When hexagonal OsW2N in P6_3/mmc is calculated with DFT-r2SCAN, the resistivity × mean free path (ρλ) is 17.1 10⁻¹⁶ Ω m², the best-axis ρλ product is 13.0 10⁻¹⁶ Ω m², the highest ρλ among the transport axes is 46.4 10⁻¹⁶ Ω m² and the signed spin polarisation of the current (majority +, minority −) is 0.00 %. When K2Ge2TaNbO10 in Pc is calculated with DFT-r2SCAN, the net magnetic moment μ is 0.00 μB per atom. We ran G0W0@r²SCAN on monoclinic TaBi2YBa4O12 in P2/m (gap: G0W0) and found that its calculated minimum direct G0W0 band gap without excitonic effects is 3.01 eV. In the lab, As2Te2Se (amorphous) shows a static permittivity of 20. When As2Te2Se in R-3m is calculated with HSE06+D3, the low-frequency dielectric constant is 128.9.